We ran DFT (PBEsol) on AlIn3P3As (Cm, #8) and found that its theoretical band gap Eg is 0.9 eV.
When cubic rubidium telluride is calculated with r2SCAN meta-GGA, the lowest zone-center optical phonon frequency (negative if imaginary) is 70.98 cm^-1, the average lattice thermal conductivity at 300 K is 1.886 W/m·K and the average lattice thermal conductivity of the isotopically pure crystal at 300 K is 1.899 W/m·K.
We ran r2SCAN meta-GGA on Pt2Ge2TeS (P21) (remark: without LO-TO splitting) and found that its ω_max(Γ) is 302 cm^-1.
When Hf2CrIn (Cmmm) is calculated with HSE06 hybrid DFT, the density of states within about 0.4 eV of the Fermi energy is 0.403 states/eV per atom.